First-principles data

compound & space group & case & functional & ⁷⁵As nuclear quadrupole coupling constant [MHz] & net spin within the atom's Voronoi cell [electrons] \\
\hline
zinc-blende GaAs & F-43m & As on Ga's site next to Te on As's site, charge 0, spin 1/2, about C3v symmetry, nucleus: As with 3 Ga at 2.44 to 2.45 Å and 1 As at 2.51 Å, 2.51 Å from the atom with the most spin, mean of 3 alike & PBEsol on HSE06 geometries & 59.6 & 0.077 \\